DFT (r2SCAN) gives tetragonal Ga<sub>2</sub>CaSiAs<sub>4</sub> (space group I-42m, #121) a formation energy from the elements of -0.4 eV atom⁻¹.
DFT (PBEsol) gives orthorhombic Sc<sub>3</sub>SbTe (space group Pnma, #62) a magnetization M of 0.0 Bohr magnetons per atom.
r²SCAN+rVV10 predicts that rhombohedral Ge<sub>2</sub>P<sub>2</sub>Se<sub>6</sub> (space group R-3, #148) has a magnetization M of 0.0 Bohr magnetons per atom.
DFT (r2SCAN) predicts that monoclinic Hf<sub>8</sub>ZnCd<sub>3</sub>Ca<sub>4</sub>O<sub>24</sub> (space group Pm, #6) has a G of 88 GPa and a modulus of elasticity in tension of 225 GPa.
r²SCAN+rVV10 predicts that rhombohedral SnGe<sub>17</sub>As<sub>2</sub> (space group R3m, #160) has a ρ<sub>calc</sub> of 5.38 g cm⁻³, an energy above the convex hull of competing phases of 13 meV atom⁻¹ and an atomization energy per atom of 3.93 eV atom⁻¹.
r²SCAN+U predicts that rhombohedral IrNi<sub>12</sub>LiO<sub>14</sub> (space group R-3, #148) has a magnetization M of 0.0 Bohr magnetons per atom.
DFT (r2SCAN) gives orthorhombic Nb<sub>8</sub>SrO<sub>14</sub> (space group Pbam, #55) a ρ<sub>calc</sub> of 6.19 g cm⁻³, an energy above the convex hull of competing phases of -29 meV atom⁻¹ and an atomization energy per atom of 6.81 eV atom⁻¹.
DFT (r2SCAN) predicts that rhombohedral OsReNb<sub>3</sub> (space group R-3m, #166) has a G of 126 GPa and a modulus of elasticity in tension of 325 GPa.
DFT (r2SCAN) predicts that cubic Nb<sub>2</sub>F<sub>5</sub> (space group Im-3m, #229) has a ρ<sub>calc</sub> of 5.07 g cm⁻³, an energy above the convex hull of competing phases of -140 meV atom⁻¹ and an atomization energy per atom of 5.46 eV atom⁻¹. Experimentally, Nb2F5 (Im-3m) has a density of 4.91 g/cm³ (cubic).
r²SCAN+U predicts that Co7Te3O20 (space group P2/m) has a min(E<sub>non</sub>-FM) − E<sub>FM</sub> of 304.4 meV per magnetic atom.
DFT (r2SCAN) gives monoclinic ThSc<sub>8</sub>Ca<sub>3</sub>O<sub>16</sub>(100) (space group Pm, #6) an E<sub>surf</sub> of 1.1 J/m^2.
DFT (r2SCAN) gives orthorhombic ZrAsP (space group Pmma, #51) a volume of 18 Å^3/atom.
hybrid DFT (HSE06) predicts that hexagonal ScBe<sub>3</sub>N<sub>3</sub> (space group P6<sub>3</sub>/mmc, #194) has a computed minimum direct band gap of 3.63 eV.
r²SCAN+D4 predicts that trigonal Hf<sub>4</sub>Sc<sub>4</sub>Ge<sub>7</sub>Se<sub>21</sub> (space group P3, #143) has a formation energy from the elements of -1.1 eV atom⁻¹.
r²SCAN+rVV10 gives orthorhombic BeGeAs<sub>2</sub> (space group Pna2<sub>1</sub>, #33) a magnetization M of 0.0 Bohr magnetons per atom.
DFT (r2SCAN) predicts that orthorhombic Ce<sub>2</sub>BaO<sub>4</sub> (space group Pnma, #62) has a ρ<sub>calc</sub> of 6.58 g cm⁻³, an energy above the convex hull of competing phases of -35 meV atom⁻¹ and an atomization energy per atom of 6.48 eV atom⁻¹.